1. orthorhombic TlScThF8 [Amm2]: r²SCAN+rVV10 energy of formation -3.92 eV per atom
2. monoclinic Ca2Pt2Al [C2/c]: r²SCAN energy of formation -1.09 eV per atom
3. tetragonal RbFe2Cl2F5 [P4/mbm]: r²SCAN+rVV10 energy of formation -2.38 eV per atom
4. tetragonal CsMo2F7 [P4/mmm]: r²SCAN+U energy of formation -2.86 eV per atom
5. Li3Cr3VO8 [C2/m]: r²SCAN+U energy of formation -2.39 eV per atom
6. monoclinic Tl4TiO4 [Cm]: HSE06 energy of formation -1.30 eV per atom
7. monoclinic Sr2CaRhO6 [P21/c]: r²SCAN energy of formation -2.24 eV per atom
8. tetragonal Cs2MgHg2Te4 [I-42d]: PBE energy of formation -0.63 eV per atom